Compound	Symmetry	Case	Method	Remark	Result	measured
InBPAs	P3m1, No. 156	-	PET-MAD-S 1.6 (machine-learned potential)	-	bulk elastic modulus 83 GPa	-
Ge$_2$SnN$_4$	I$\bar{4}$2d, No. 122	-	PBEsol	-	electron effective mass 0.13 m_e	-
AlGaMgSe$_4$	I$\bar{4}$, No. 82	point defect Se$_{\mathrm{Mg}}^{0}$, calculated in a cell of 35 atoms	PBEsol	-	mean outward relaxation of the nearest neighbours around the defect 0.117 Å; displacement d$_{max}$ of the most displaced host atom 0.278 Å	-
rock-salt cesium chloride	-	-	PBE	-	static dielectric constant 6.5	CsCl (Pm-3m): static permittivity 7.2 (infrared reflectivity oscillator fit)
InAl$_3$N$_4$(010) surface	Cm, No. 8	4.8 Å thick film	r²SCAN	-	surface energy σ 2.13 J/m^2	-
NbSe2	R-3m	sheet, 4 layers	PBE+D3(BJ)	-	cleavage energy E$_{cl}$ 0.59 J/m^2	-
W$_4$SSe$_7$	P3m1, No. 156	point defect V$_{\mathrm{Se}}^{0}$ (site 6 of 7), 36-site supercell, all Δμ = 0 relative to the elemental phases	PET-MAD-S 1.6 (machine-learned potential)	doubtful: it includes the strain energy of another functional's geometry	formation enthalpy 3.03 eV	-
Nb$_2$TiN$_3$(010) surface	Cmcm, No. 63	15.3 Å thick film	PBEsol	-	surface energy σ 2.42 J/m^2	-